With LMBJ, we obtain for BaAlBO3F2 (P63/m, hexagonal) (at 8 GPa) a CBM effective mass of 1.16 m0. Calculations on C50H48N6Se2 (P-1, triclinic) with r²SCAN+D3(BJ) yield a CBM effective mass of 2.57 m0. Calculations on CsK2Ag3C6 (C2/m) with r²SCAN+rVV10 (remark: doubtful) yield a CBM effective mass of 0.74 m0. With DFT (r2SCAN), we obtain for Rb3TcO4 (I-42m, tetragonal) a CBM effective mass of 1.65 m0. With r²SCAN+rVV10, we obtain for HfSn4Se10 (P-3m1, trigonal) (+0.5% biaxial strain parallel to (0001)) a CBM effective mass of 0.47 m0. Calculations on CsRbLi2GeO4 (P-1, triclinic) (fixed CsRbLi2SiO4 cell) with DFT (r2SCAN) yield a CBM effective mass of 0.43 m0. With DFT-PBEsol, we obtain for NaBaAs (P-62m, hexagonal) a CBM effective mass of 0.17 m0. Calculations on AgAlGeS4 (I-4, tetragonal) (uniaxial strain ε = +2% along [001]) with DFT-PBEsol yield a CBM effective mass of 0.34 m0. Calculations on Mg3CdZn3O7 (R3m, rhombohedral) with DFT-PBEsol yield a CBM effective mass of 0.21 m0. With rev-vdW-DF2, we obtain for Hf4ZrS10 (C2/m, monoclinic) (+1.5% [010]/[001] shear strain) (remark: doubtful) a CBM effective mass of 0.56 m0. Calculations on γ-WO3 (+4.5% [010]/[001] shear strain) with hybrid DFT (HSE06) yield a CBM effective mass of 0.43 m0. In the lab, unstrained WO3 (P21/c) shows an electron mass of 0.9 m_e (298 K, approximate value). Calculations on GaAl4As2Sb3 (I-4m2) with PBEsol+D3(BJ) yield a CBM effective mass of 0.18 m0. Calculations on PdPtSe2O6 (P-1, triclinic) (uniaxial strain ε = -2% along [001]) with r²SCAN+rVV10 yield a CBM effective mass of 1.52 m0. With r²SCAN+D3(BJ)-ATM, we obtain for GeH3Cl (Cmc21, orthorhombic) (at 2 GPa) a CBM effective mass of 0.51 m0. Calculations on Sr2PbSb2 (Cmc21) with v2-sregTM (remark: doubtful) yield a CBM effective mass of 0.42 m0. With DFT-PBEsol, we obtain for Cd2AlBiO6 (R3, rhombohedral) a CBM effective mass of 0.14 m0. With WC, we obtain for NiHgF6 (R-3, rhombohedral) (remark: doubtful) a CBM effective mass of 2.33 m0. Calculations on CsCaBiBr6 (P-31c) with DFT (r2SCAN) yield a CBM effective mass of 2.50 m0. Calculations on Zr2SnS6 (P-3m1, trigonal) (-1.2% biaxial strain parallel to (0001)) with HSE06+D3 yield a CBM effective mass of 0.56 m0. With r²SCAN+D3(BJ), we obtain for C2Cl3N (Cmc21, orthorhombic) (at 3 GPa) (remark: doubtful) a CBM effective mass of 1.73 m0. With rVV10, we obtain for C10H10Br2N2Pd (C2/m, monoclinic) (remark: doubtful) a CBM effective mass of 1.29 m0. With hybrid DFT (HSE06), we obtain for Be2BO3H (R-3c, rhombohedral) (+3% biaxial strain parallel to (0001)) (remark: doubtful) a CBM effective mass of 1.39 m0. With HSE06+D3, we obtain for W3S2Se2Te2 (P3m1, trigonal) a CBM effective mass of 0.56 m0. With r²SCAN+D3(BJ), we obtain for SiCl3 (R-3) a CBM effective mass of 1.44 m0. With LAK, we obtain for MgGa2O4 (Cmce, orthorhombic) a CBM effective mass of 0.32 m0. With DFT-PBEsol, we obtain for Zn2B2SiO7 (P-421m, tetragonal) a CBM effective mass of 0.41 m0. With DFT (r2SCAN), we obtain for MgZn3Hf4N8 (C2) a CBM effective mass of 0.65 m0. With hybrid DFT (HSE06), we obtain for TiWO5 (C2/c, monoclinic) a CBM effective mass of 0.66 m0. Calculations on Ga2SeS (P2/m, monoclinic) with DFT-PBEsol (remark: doubtful) yield a CBM effective mass of 0.37 m0. Calculations on NaZrPO5 (C2/c) (+3.6% biaxial strain in the (001) plane) with DFT-PBEsol (remark: doubtful: two programs disagree under PBEsol) yield a CBM effective mass of 1.32 m0. With rVV10, we obtain for C8H16N2O8S2 (P-1, triclinic) (uniaxial strain ε = -1.5% along [001]) (remark: doubtful: the cell isn't fully relaxed) a CBM effective mass of 3.56 m0. Calculations on MgCdZnSe3 (P63mc, hexagonal) with TASK yield a CBM effective mass of 0.19 m0.